| Crystal | System | Functional | Remark | Result |
|---|---|---|---|---|
| antipolar orthorhombic Pbca HfO2 | clamped to the polar phase's (111) plane at +1% biaxial strain, in its own lowest orientation | DFT (r2SCAN) | not checked against measurements | energy relative to the polar Pca21 film -10.3 meV per formula unit |
| amorphous In-Ga-Zn-O (In:Ga:Zn = 1:3:6) | O atom (bonded to 2 Ga and 1 Zn at 1.84 to 1.94 Å), defect-free, quenched sample 3 | r2SCAN with semicore states | such values missed their lab check; a learned potential made the glass | quadrupole coupling C_Q of ¹⁷O 5.59 MHz |
| reaction AlH2(N(CH3)2)* → AlH2* + N(CH3)2* on Al-terminated θ-CuAl2(001) | - | harmonic transition-state theory on optB88-vdW//rev-vdW-DF2 | the same calculation in rev-vdW-DF2 missed its lab check on barriers | log10 of the forward rate constant in s⁻¹ (200 °C) 4.0; log10 of the forward rate constant in s⁻¹ (300 °C) 5.7; log10 of the forward rate constant in s⁻¹ (400 °C) 7.0; log10 of the backward rate constant in s⁻¹ (300 °C, per site at unit coverages) 9.3; log10 of the reaction probability per collision from the gas (300 °C) 0.0 |
| gas-phase reaction Zn(NEtMe)2 → Zn(NHMe)(NEtMe) + C2H4 | - | PBE0-D3(BJ) | not checked against measurements | reaction enthalpy at 298 K 96.9 kJ/mol; reaction entropy at 298 K and 1 bar 174 J/(mol K) |